compound & space group & case & method & remark & result \\
\hline
Fe2TiO5 & C2/c & at 300 K & r2SCAN+U & - & κ$_{L}$ 5.1 W/mK; lattice thermal conductivity κ$_{pure}$ of isotopically pure material 5.1 W/mK; lattice thermal conductivity κ$_{L}$ for 100 nm grains 3.8 W/mK; lattice heat diffusivity 1.7 mm²/s; constant-volume heat capacity 3.00 MJ/(m³ K); heat-capacity-weighted phonon–phonon linewidth in per cent of frequency 3.3 \\
FrCmCl$_{4}$ & P$\bar{1}$, no. 2 & at T = 300 K & r2SCAN+rVV10 & - & a-axis phonon thermal conductivity κ$_{ph}$ 0.50 W/mK; b-axis lattice thermal conductivity 0.68 W/mK; c-axis phonon thermal conductivity k$_{ph}$ 0.56 W/mK \\
Ta$_{2}$TiO$_{6}$ & P4$_{2}$/mnm, no. 136 & at T = 600 K & r2SCAN+U & - & a-axis phonon thermal conductivity κ$_{ph}$ 4.3 W/mK; b-axis lattice thermal conductivity 4.3 W/mK; c-axis phonon thermal conductivity k$_{ph}$ 3.5 W/mK \\
Ba3Lu4O9 & R3 & at 300 K & DFT-r2SCAN & - & a-axis phonon thermal conductivity κ$_{ph}$ 1.6 W/mK; b-axis lattice thermal conductivity 1.6 W/mK; c-axis phonon thermal conductivity k$_{ph}$ 1.8 W/mK \\
LaB$_{2}$O$_{4}$Cl & P$\bar{1}$, no. 2 & at T = 600 K & DFT-r2SCAN & - & a-axis phonon thermal conductivity κ$_{ph}$ 5.3 W/mK; b-axis lattice thermal conductivity 1.8 W/mK; c-axis phonon thermal conductivity k$_{ph}$ 1.0 W/mK \\
SnScCuS$_{4}$ & Imma, no. 74 & at T = 300 K & DFT-r2SCAN & - & a-axis phonon thermal conductivity κ$_{ph}$ 4.6 W/mK; b-axis lattice thermal conductivity 4.9 W/mK; c-axis phonon thermal conductivity k$_{ph}$ 4.4 W/mK \\
ε-In$_{2}$S$_{3}$ & - & at T = 300 K & DFT-r2SCAN & - & a-axis phonon thermal conductivity κ$_{ph}$ 3.5 W/mK; b-axis lattice thermal conductivity 3.5 W/mK; c-axis phonon thermal conductivity k$_{ph}$ 4.5 W/mK \\
Fe$_{4}$TiSi$_{3}$ & P4/mmm, no. 123 & at T = 600 K & DFT-r2SCAN & - & κ$_{L}$ 20 W/mK; lattice thermal conductivity κ$_{pure}$ of isotopically pure material 21 W/mK; lattice thermal conductivity κ$_{L}$ for 100 nm grains 17 W/mK; lattice heat diffusivity 5.5 mm²/s; constant-volume heat capacity 3.69 MJ/(m³ K); heat-capacity-weighted phonon–phonon linewidth in per cent of frequency 0.64 \\
AgBS$_{2}$ & I$\bar{4}$2d, no. 122 & at T = 600 K & DFT-r2SCAN & - & κ$_{L}$ 1.5 W/mK; lattice thermal conductivity κ$_{pure}$ of isotopically pure material 1.5 W/mK; lattice thermal conductivity κ$_{L}$ for 100 nm grains 1.4 W/mK; lattice heat diffusivity 0.60 mm²/s; constant-volume heat capacity 2.42 MJ/(m³ K); heat-capacity-weighted phonon–phonon linewidth in per cent of frequency 6.3 \\
BiIn2SbO8 & Cmmm & at 600 K & DFT-r2SCAN & - & a-axis phonon thermal conductivity κ$_{ph}$ 9.6 W/mK; b-axis lattice thermal conductivity 5.4 W/mK; c-axis phonon thermal conductivity k$_{ph}$ 10 W/mK \\
Ni$_{2}$CaO$_{4}$ & P2/c, no. 13 & at T = 300 K & r2SCAN+U & - & a-axis phonon thermal conductivity κ$_{ph}$ 6.2 W/mK; b-axis lattice thermal conductivity 9.2 W/mK; c-axis phonon thermal conductivity k$_{ph}$ 6.2 W/mK \\
chalcopyrite AlAgTe$_{2}$ & - & at T = 300 K & r2SCAN+rVV10 & - & κ$_{L}$ 1.5 W/mK; lattice thermal conductivity κ$_{pure}$ of isotopically pure material 1.5 W/mK; lattice thermal conductivity κ$_{L}$ for 100 nm grains 0.95 W/mK; lattice heat diffusivity 1.2 mm²/s; constant-volume heat capacity 1.29 MJ/(m³ K); heat-capacity-weighted phonon–phonon linewidth in per cent of frequency 2.7 \\
LaKP$_{2}$S$_{6}$ & P2$_{1}$/c, no. 14 & at T = 300 K & DFT-r2SCAN & - & a-axis phonon thermal conductivity κ$_{ph}$ 0.52 W/mK; b-axis lattice thermal conductivity 1.4 W/mK; c-axis phonon thermal conductivity k$_{ph}$ 1.6 W/mK \\
La$_{2}$Cl$_{5}$ & P2$_{1}$/m, no. 11 & at T = 600 K & r2SCAN+rVV10 & - & κ$_{L}$ 1.3 W/mK; lattice thermal conductivity κ$_{pure}$ of isotopically pure material 1.3 W/mK; lattice thermal conductivity κ$_{L}$ for 100 nm grains 1.1 W/mK; lattice heat diffusivity 0.88 mm²/s; constant-volume heat capacity 1.48 MJ/(m³ K); heat-capacity-weighted phonon–phonon linewidth in per cent of frequency 4.2 \\
ZnCoGeO4 & P4122 & at 600 K & r2SCAN+U & - & κ$_{L}$ 7.7 W/mK; lattice thermal conductivity κ$_{pure}$ of isotopically pure material 7.7 W/mK; lattice thermal conductivity κ$_{L}$ for 100 nm grains 4.7 W/mK; lattice heat diffusivity 2.1 mm²/s; constant-volume heat capacity 3.68 MJ/(m³ K); heat-capacity-weighted phonon–phonon linewidth in per cent of frequency 3.3 \\
NdSe$_{2}$ & P2$_{1}$/c, no. 14 & at T = 300 K & r2SCAN+rVV10 & - & κ$_{L}$ 2.4 W/mK; lattice thermal conductivity κ$_{pure}$ of isotopically pure material 2.5 W/mK; lattice thermal conductivity κ$_{L}$ for 100 nm grains 1.9 W/mK; lattice heat diffusivity 1.5 mm²/s; constant-volume heat capacity 1.62 MJ/(m³ K); heat-capacity-weighted phonon–phonon linewidth in per cent of frequency 1.3 \\
CrGaPt$_{2}$O$_{8}$ & Cmmm, no. 65 & at T = 600 K & DFT-r2SCAN & metallic, and in good metals electrons carry most of the heat; the lattice part leaves out scattering by electrons, so may be too high & a-axis phonon thermal conductivity κ$_{ph}$ 12 W/mK; b-axis lattice thermal conductivity 9.0 W/mK; c-axis phonon thermal conductivity k$_{ph}$ 22 W/mK \\
monoclinic GeP & - & at T = 600 K & r2SCAN+rVV10 & - & a-axis phonon thermal conductivity κ$_{ph}$ 3.5 W/mK; b-axis lattice thermal conductivity 23 W/mK; c-axis phonon thermal conductivity k$_{ph}$ 5.0 W/mK \\
HoK$_{3}$Si$_{2}$O$_{7}$ & P6$_{3}$/mcm, no. 193 & at T = 300 K & DFT-r2SCAN & - & κ$_{L}$ 1.5 W/mK; lattice thermal conductivity κ$_{pure}$ of isotopically pure material 1.5 W/mK; lattice thermal conductivity κ$_{L}$ for 100 nm grains 1.3 W/mK; lattice heat diffusivity 0.72 mm²/s; constant-volume heat capacity 2.02 MJ/(m³ K); heat-capacity-weighted phonon–phonon linewidth in per cent of frequency 3.7 \\
Ca3Al3NbSi2O14 & P321 & at 300 K & DFT-r2SCAN & - & κ$_{L}$ 1.8 W/mK; lattice thermal conductivity κ$_{pure}$ of isotopically pure material 1.8 W/mK; lattice thermal conductivity κ$_{L}$ for 100 nm grains 1.8 W/mK; lattice heat diffusivity 0.76 mm²/s; constant-volume heat capacity 2.40 MJ/(m³ K); heat-capacity-weighted phonon–phonon linewidth in per cent of frequency 3.9 \\
SmLiP$_{4}$O$_{12}$ & C2/c, no. 15 & at T = 600 K & DFT-r2SCAN & - & κ$_{L}$ 1.9 W/mK; lattice thermal conductivity κ$_{pure}$ of isotopically pure material 1.9 W/mK; lattice thermal conductivity κ$_{L}$ for 100 nm grains 1.6 W/mK; lattice heat diffusivity 0.67 mm²/s; constant-volume heat capacity 2.79 MJ/(m³ K); heat-capacity-weighted phonon–phonon linewidth in per cent of frequency 3.9 \\
Nb$_{2}$LiNaO$_{4}$ & P$\bar{3}$m1, no. 164 & at T = 300 K & DFT-r2SCAN & - & κ$_{L}$ 20 W/mK; lattice thermal conductivity κ$_{pure}$ of isotopically pure material 20 W/mK; lattice thermal conductivity κ$_{L}$ for 100 nm grains 14 W/mK; lattice heat diffusivity 6.4 mm²/s; constant-volume heat capacity 3.08 MJ/(m³ K); heat-capacity-weighted phonon–phonon linewidth in per cent of frequency 1.4 \\
WMg$_{3}$O$_{6}$ & R$\bar{3}$, no. 148 & at T = 300 K & DFT-r2SCAN & - & κ$_{L}$ 3.6 W/mK; lattice thermal conductivity κ$_{pure}$ of isotopically pure material 3.7 W/mK; lattice thermal conductivity κ$_{L}$ for 100 nm grains 2.8 W/mK; lattice heat diffusivity 1.3 mm²/s; constant-volume heat capacity 2.83 MJ/(m³ K); heat-capacity-weighted phonon–phonon linewidth in per cent of frequency 3.8 \\
Ga$_{2}$NiGeO$_{6}$ & C2/c, no. 15 & at T = 600 K & r2SCAN+U & - & a-axis phonon thermal conductivity κ$_{ph}$ 8.2 W/mK; b-axis lattice thermal conductivity 9.0 W/mK; c-axis phonon thermal conductivity k$_{ph}$ 12 W/mK \\